With Tersoff (force field), we obtain for Ge3Si (P3m1, #156) ((0001)-plane biaxial strain: +0.75%) a softest optical mode frequency at q = 0 (negative if unstable) of 73.21 cm^-1.

Calculations on BaFe2P2 (I4/mmm, #139) ((100)-plane biaxial strain: -2%) with GGA-PBE yield a density of states within about 0.2 eV of the Fermi energy of 0.492 states/eV per atom.

With GGA-PBE, we obtain for D022 VPt3 (-2% [110] uniaxial strain) a density of states within about 0.2 eV of the Fermi energy of 0.882 states/eV per atom, a mean magnitude of the group velocity on the Fermi surface of 3.317 10⁵ m/s, a near-EF spin polarization of 27.47 % and a largest atomic spin magnetic moment of 0.591 Bohr magnetons. Experiment gives unstrained VPt3 (phase not stated) an ordered moment of 1 μB (for V, 1.7 K, atomically ordered).

Calculations on Ta2O5 (Pmm2, #25) ((001)-plane biaxial strain: +2%) with GGA-PBE yield a hole effective mass (harmonic mean over directions) of 1.922 m₀, a strain-induced change in total energy of 11.29 meV atom⁻¹ and a ⟨σ∥⟩ (tension positive) of 7.622 GPa.